First-principles data

At the r2SCAN with spin-orbit coupling level, trigonal Sr2Ga3SnH3 (strontium gallium tin hydride) in P3m1, #156 shows a valley splitting Δv of the valence band edge at the r²SCAN level of 0.000 meV.
At the r2SCAN, from the Fermi surface level, trigonal Nb5B8F2 in P-3m1, #164 shows a directionally averaged Drude plasma energy of 5.32 eV.
According to PBEsol, quasi-harmonic to first order, La7Lu in P63/mmc has a linear thermal expansivity α averaged from 300 K to 1000 K using the PBEsol functional of 8.4 ppm/°C, a direction-averaged linear CTE at 300 K from PBEsol of 7.8 ppm/°C, an average Grüneisen parameter at 300 K (PBEsol) of 0.53 and a thermal pressure coefficient αK_T at 300 K (PBEsol) of 0.69 MPa/K.
At the r2SCAN, quasi-harmonic to first order level, orthorhombic Ca2Pb intermetallic in Pnma, #62 shows a r2SCAN-calculated average linear thermal expansivity at T = 300 K of 16.7 ppm/°C, an average linear thermal expansion coefficient from 300 to 1000 K calculated with r2SCAN of 17.1 ppm/°C, an average Grüneisen parameter at 300 K (r2SCAN) of 1.19 and a r2SCAN thermal pressure coefficient at 300 K of 1.46 MPa/K.
At the r2SCAN+rVV10 level, Cs2PbI6 in Fm-3m shows a ρ of 5.14 g/cm3, a ΔE vs. competing phases of 98 meV atom⁻¹, a cohesive energy of 2.48 eV per atom and a DOS at EF of 0.30 per eV per atom.
At the r2SCAN+rVV10 level, orthorhombic YTe5 (yttrium telluride) in Cmcm, #63 shows an E_f of -0.67 eV per atom.
At the optB86b-vdW level, trigonal LiCu2 intermetallic in P-3m1, #164 shows an E_f of 0.00 eV per atom.
According to r2SCAN, CuPt-ordered GaAlAs2 in R3m has a ρ of 4.48 g/cm3, a ΔE vs. competing phases of 3 meV atom⁻¹ and a cohesive energy of 3.58 eV per atom.